We ran r²SCAN+rVV10 on orthorhombic ordered Mg$_{0.25}$Cd$_{0.75}$Te(001) surface in Amm2 and found that its surface formation energy is 0.5 J m-2.
When hexagonal Zr$_5$CuBi$_3$(0001) surface in P6$_3$/mcm is calculated with r²SCAN+rVV10, the surface formation energy is 1.5 J m-2.
When cubic Y$_{12}$Ni$_6$Pb(321) surface in Im-3 is calculated with r2SCAN, the surface formation energy is 1.2 J m-2.
When the (10-10) surface of Ba3CdTa2O9 in P-3m1 is calculated with r2SCAN, the surface formation energy is 1.1 J m-2.
We ran r2SCAN on the (210) surface of Co2MnGe in Fm-3m and found that its surface formation energy is 2.2 J m-2.
When hexagonal RbAlF$_4$(11-21) surface in P-62m is calculated with r²SCAN+rVV10, the surface formation energy is 0.6 J m-2.
When monoclinic Y$_3$Ti$_2$N$_4$(20-3) surface in C2/m is calculated with r2SCAN, the surface formation energy is 2.0 J m-2.
We ran r2SCAN on monoclinic Ba$_2$SrUO$_6$(001) surface in P2$_1$/c and found that its surface formation energy is 0.9 J m-2.
We ran r²SCAN+rVV10 on orthorhombic Na$_3$CuTe$_2$(013) surface in Pnma and found that its surface formation energy is 0.4 J m-2.
When monoclinic CaMn$_3$Al$_9$(001) surface in C2/m is calculated with r2SCAN, the surface formation energy is 1.4 J m-2.
When monoclinic Cu$_2$GeTeS$_2$(100) surface in Cc is calculated with r²SCAN+rVV10, the surface formation energy is 0.5 J m-2.
When the (123) surface of Cu2BeSnS4 in I-4 is calculated with r²SCAN+rVV10 (remark: may be polar), the surface formation energy is 0.7 J m-2.
When tetragonal RuIr$_3$(213) surface in I4/mmm is calculated with r2SCAN, the surface formation energy is 3.0 J m-2.
When the (110) surface of Ti2Cu in I4/mmm is calculated with r2SCAN, the surface formation energy is 2.2 J m-2.
We ran r2SCAN on the (101) surface of Co9Si4B2 in I-42m and found that its surface formation energy is 2.4 J m-2.
When trigonal Cr$_2$S$_3$(2-1-14) surface in P-31c is calculated with r2SCAN, the surface formation energy is 0.8 J m-2.
We ran r²SCAN+rVV10 on trigonal Cs$_6$HgO$_2$(21-30) surface in P-31m and found that its surface formation energy is 0.2 J m-2.
We ran r2SCAN on monoclinic RbGaI$_3$(10-2) surface in P2$_1$/c and found that its surface formation energy is 0.1 J m-2.
We ran r2SCAN on cubic Zr$_6$Ru$_7$Al$_{16}$(110) surface in Fm-3m and found that its surface formation energy is 1.9 J m-2.
We ran r2SCAN on triclinic ZnIn$_2$SeS$_3$(101) surface in P1 (remark: may be polar) and found that its surface formation energy is 0.5 J m-2.
We ran r2SCAN on the (010) surface of SmMoO4Cl in C2/m and found that its surface formation energy is 0.4 J m-2.
We ran r2SCAN on the (310) surface of TaMo3 in Pm-3n and found that its surface formation energy is 3.0 J m-2.
When rhombohedral Si$_2$BP(11-26) surface in R3m is calculated with r2SCAN, the surface formation energy is 1.0 J m-2.
We ran r2SCAN on triclinic FeSi$_4$P$_4$(1-10) surface in P1 (without spin polarization) (remark: may be polar) and found that its surface formation energy is 1.4 J m-2.
We ran r2SCAN on double perovskite K$_2$NaGaF$_6$(111) surface and found that its surface formation energy is 0.6 J m-2.
When tetragonal TcIr$_4$(121) surface in I4/m is calculated with r2SCAN, the surface formation energy is 2.6 J m-2.
We ran r2SCAN on orthorhombic BaCu$_2$S$_2$(210) surface and found that its surface formation energy is 0.5 J m-2.
We ran r²SCAN+rVV10 on the (331) surface of zinc-blende InAs in F-43m and found that its surface formation energy is 0.9 J m-2. In experiments on InAs (F-43m), the surface energy is 0.43 J/m² (single crystal, (110) face, indentation).
We ran r2SCAN on tetragonal CoNiGa$_2$(102) surface in P4/mmm and found that its surface formation energy is 1.4 J m-2.
When orthorhombic Ca$_3$GaAs$_3$(001) surface in Pnma is calculated with r2SCAN, the surface formation energy is 0.6 J m-2.
When trigonal BaAl$_2$Ti$_2$O$_8$(0001) surface in P-3 is calculated with r2SCAN (remark: may be polar), the surface formation energy is 1.9 J m-2.
We ran r2SCAN on monoclinic Th$_5$Rh$_2$(20-1) surface in C2/c and found that its surface formation energy is 1.2 J m-2.